At the GGA-PBEsol level, a neutral Ba-on-Pb antisite in BaPbSn2O6 (Pmm2) (40-atom host supercell, chemical potentials taken from the elemental phases) shows an E_form of -4.29 eV. According to r²SCAN, neutral H in an interstitial position in BaCaZnIn (F-43m) (32-atom host supercell, chemical potentials taken from the elemental phases) has an E_form of -0.28 eV.